LaRuGe (space group P4/nmm) by PBEsol with the coupling to phonons => Sommerfeld coefficient 9.10 mJ/(mol K²)
YMg₂ (space group Fd3̄m) by PBEsol with the coupling to phonons => Sommerfeld coefficient 12.13 mJ/(mol K²)
CaRhSn₂ (space group Cmcm) by PBEsol with the coupling to phonons => Sommerfeld coefficient 4.51 mJ/(mol K²)
LaPd₂B₂C (space group I4/mmm) by PBEsol with the coupling to phonons => Sommerfeld coefficient 7.14 mJ/(mol K²)